At the PW91 level, ordered Hf0.5Ti0.5TaO4 (space group Cmm2, orthorhombic) shows a magnetization M of 0.13 Bohr magnetons per atom. According to GGA-PBEsol, VTi3Si2Ge2 (space group Pm, monoclinic) has a volume of 14.7 Å³ per atom.